First-principles data

Cl on O's site in α-SnO (P4/nmm) (with the pure elements as reservoirs) was studied in r²SCAN+rVV10 with HSE06 band edges (remark: an unsure finite-size correction; not converged with the cell's size; not checked against measurements), where its formation energy for E_F in the middle of the band gap equals 3.36 eV and its lowest-formation-energy charge state at midgap equals 1 e.
Within rev-vdW-DF2 with HSE06 band edges, a nitrogen interstitial (N_i) in hafnium zirconium oxide (HfZrO4) (Cmmm) (using elemental reference phases for the atomic chemical potentials) (remark: a lower state may be missing; not checked against measurements) is found to have a formation energy for E_F in the middle of the band gap of 3.58 eV and a lowest-formation-energy charge state at midgap of -1 e.
Within r²SCAN with HSE06 band edges, gallium at the niobium position (GaNb) in B-Nb2O5 (C2/c) (using elemental reference phases for the atomic chemical potentials) (remark: not checked against measurements) is found to have a formation energy for E_F in the middle of the band gap of 5.78 eV and a lowest-formation-energy charge state at midgap of -2 e.
Molybdenum at the silicon position (MoSi) in 3C-SiC (using elemental reference phases for the atomic chemical potentials) was studied in r²SCAN with HSE06 band edges (remark: not checked against measurements), where its formation energy for E_F in the middle of the band gap equals 3.56 eV and its lowest-formation-energy charge state at midgap equals 1 e.
Tantalum at the germanium position (TaGe) in argutite (GeO2) (using elemental reference phases for the atomic chemical potentials) was studied in r²SCAN with HSE06 band edges (remark: not checked against measurements), where its formation energy for E_F in the middle of the band gap equals -3.99 eV and its lowest-formation-energy charge state at midgap equals 1 e.
A manganese interstitial (Mn_i) in m-ZrO2 (using elemental reference phases for the atomic chemical potentials) was studied in r²SCAN with HSE06 band edges (remark: a lower state may be missing; not checked against measurements), where its formation energy for E_F in the middle of the band gap equals 0.34 eV and its lowest-formation-energy charge state at midgap equals 2 e.
Germanium at the selenium position (GeSe) in wurtzite CdSe (P63mc) (using elemental reference phases for the atomic chemical potentials) was studied in HSE06 (remark: not checked against measurements), where its formation energy for E_F in the middle of the band gap equals 3.78 eV, its lowest-formation-energy charge state at midgap equals 2 e, its defect formation energy at the valence band maximum (q = +4) equals 1.55 eV, its defect formation energy at the valence band maximum (q = +2) equals 2.19 eV, its defect formation energy at the valence band maximum (q = 0) equals 3.95 eV and its defect formation energy at the valence band maximum (q = -1) equals 5.21 eV.
Rhodium at the indium position (RhIn) in ZB InP (using elemental reference phases for the atomic chemical potentials) was studied in rev-vdW-DF2 with HSE06 band edges (remark: not checked against measurements), where its formation energy for E_F in the middle of the band gap equals 1.38 eV and its lowest-formation-energy charge state at midgap equals 0.00 e.
Cr on Ge's site in GeSi3 (P-4m2) (an ordered alloy, with the pure elements as reservoirs) was studied in HSE06 (remark: a hybrid suits this metal reservoir poorly; not checked against measurements), where its formation energy for E_F in the middle of the band gap equals 2.44 eV, its lowest-formation-energy charge state at midgap equals 0.00 e, its defect formation energy at the valence band maximum (q = 0) equals 2.44 eV and its defect formation energy at the valence band maximum (q = -1) equals 3.13 eV.
Within HSE06, fluorine at the oxygen position (FO) in rutile TiO2 (P42/mnm) (using elemental reference phases for the atomic chemical potentials) (remark: not checked against measurements) is found to have a formation energy for E_F in the middle of the band gap of -2.01 eV, a lowest-formation-energy charge state at midgap of 1 e, a defect formation energy at the valence band maximum (q = +1) of -3.72 eV and a defect formation energy at the valence band maximum (q = 0) of -0.51 eV.
Within r²SCAN with HSE06 band edges, ruthenium at the silicon position (RuSi) in Si2ON2 (Cmc21) (using elemental reference phases for the atomic chemical potentials) (remark: not converged with the cell's size; not checked against measurements) is found to have a formation energy for E_F in the middle of the band gap of 7.01 eV and a lowest-formation-energy charge state at midgap of 0.00 e.
A tungsten interstitial (W_i) in diamond-cubic Ge (using elemental reference phases for the atomic chemical potentials) was studied in r²SCAN with HSE06 band edges (remark: an unsure finite-size correction; a lower state may be missing; not checked against measurements), where its formation energy for E_F in the middle of the band gap equals 5.22 eV and its lowest-formation-energy charge state at midgap equals 1 e.